PBEsol run on Mg/Si co-substituted wurtzite GaN with cation-site fractions of 4.17% Mg and 4.17% Si, stress-free, one quasi-random Ga44Mg2Si2N48 cell (remark: the same calculation in HSE06 missed its lab check) finished: theoretical Eg (counting any defect levels) = 1.91 eV
LAK on r2SCAN geometries run on amorphous In2O3 (a-In2O3), In atom (bonded to 6 O at 2.08 to 2.51 Å), defect-free, quenched sample 2 (remark: such values missed their lab check, which had only other elements; a learned potential made the glass) finished: QCC C_Q for In-115 = 216 MHz